- monoclinic zirconium(IV) oxide, Al_Zr–N_O, charge +1, spin 1/2, on the O site with 3 Zr at a mean 2.09 Å, about C1 symmetry, nucleus: O with 1 N at 1.39 Å and 3 Zr at 2.16 to 2.37 Å, 1.39 Å from the atom with the most spin: DD-PBE0 on HSE06 geometries (remark: this charge is never the stable one) ¹⁷O hyperfine coupling (A_xx + A_yy + A_zz)/3 -12.0 MHz, anisotropic ¹⁷O hyperfine coupling constant b (A∥ = a + 2b) -25.0 MHz, ¹⁷O quadrupole coupling constant -10.6 MHz, Voronoi spin population of the atom 0.135 electrons